Simulation summary

AlGa₃Bi₄S₈ in P1̄, No. 2 was studied in DFT (PBEsol) (remark: doubtful), where its density of states within about 0.4 eV of the Fermi level equals 0.124 states/eV per atom.
Within PBEsol+DMFT, the (010) facet of WRh₂Co in Ama2, No. 40 (9.2-Å-thick slab) is found to have a largest lasting moment of a d shell in the paramagnet of 0.357 μB, a largest instantaneous moment of a d shell of 1.527 μB and a mass enhancement of the quasiparticles of 1.335.
Within DFT (PBEsol), the (100) facet of Mg₄RhNi in I422, No. 97 (12.4-Å-thick slab) is found to have a theoretical band gap of 0.00 eV.
Within HSE03, a (10-10) film of MgIn2As2 (about 10 Å thick (on the ordered crystal's own axes), with Al for the outermost In) is found to have a theoretical band gap of 0.00 eV.
The (112̄0) facet of A-gadolinium(III) oxide (5.6-Å-thick slab) was studied in DFT (r2SCAN) (remark: doubtful: it includes the strain energy of another functional's geometry), where its surface energy equals 1.55 J/m2.
Nickel incorporated on the platinum sublattice (Ni_Pt) (next to 10 Pt and 2 Sc) in ScPt₇ in Fm3̄m, No. 225 (site fraction 1/28) was studied in DFT (PBEsol), where its density of states within about 0.4 eV of the Fermi level equals 0.963 states/eV per atom.
Sn₂Sb₂Se₅ in P3̄m1, No. 164 was studied in rVV10, where its elastic constant C33 equals 54.13 GPa, its elastic constant C44 equals 31.06 GPa and its Poisson's ratio (Hill average) equals 0.257.
The (001) facet of SrGeN₂ in P2₁/c, No. 14 (13.1-Å-thick slab) was studied in PET-MAD-S 1.6 (machine-learned potential), where its surface energy equals 1.29 J/m2.
Within DFT (PBEsol), Ni₅Ag₃ in Fmmm, No. 69 is found to have a density of 10.08 g/cm³, a mean distance to the nearest neighbour of 2.531 Å, a lattice constant a of 5.265 Å, a lattice constant b of 7.297 Å, a lattice constant c of 10.58 Å and a mean distance from Ni to its 12 nearest neighbours of 2.613 Å.
Within WC, a neutral Al-on-Mn antisite in MnAu2Al in P63/mmc (32-atom cell) is found to have a density of states within about 0.4 eV of the Fermi level of 0.348 states/eV per atom, a spin polarisation near the Fermi level of -24.60 %, a net spin moment of the cell of 30.33 μB and a largest spin moment on one atom of 4.186 μB.
The neutral chromium self-interstitial (Crᵢ) in MoCrC in P3m1, No. 156 (27-atom host supercell) was studied in DFT (PBEsol), where its density of states within about 0.4 eV of the Fermi level equals 0.734 states/eV per atom.
The (010) facet of Ag₂HgGeSeTe₃ in Cm, No. 8 (13.3-Å-thick slab) was studied in hybrid DFT (HSE06), where its ionization energy equals 5.86 eV.
Zirconium incorporated on the hafnium sublattice (Zr_Hf) in ScHfPd₄Ga₂ in P6̄m2, No. 187 (site fraction 1/4) was studied in r²SCAN+SOC (remark: doubtful: it includes the strain energy of another functional's geometry), where its substitution energy equals -0.08 eV.
Within hybrid DFT (HSE06), the (11-20) surface of Mg4Pt2GaGe in P-6m2 (6.5 Å film) is found to have a theoretical band gap of 0.00 eV.
Within DFT (r2SCAN), the (101) surface of Ti2MoGe2 in P4/mbm (12.3 Å film) is found to have a surface energy of 2.19 J/m2.
Cu substituting for Co in CsCoCl3 in P63/mmc (25% Cu) was studied in DFT (PBEsol), where its density of states within about 0.4 eV of the Fermi level equals 0.707 states/eV per atom, its spin polarisation near the Fermi level equals -52.62 %, its net spin moment of the cell equals 8.975 μB and its largest spin moment on one atom equals 2.464 μB.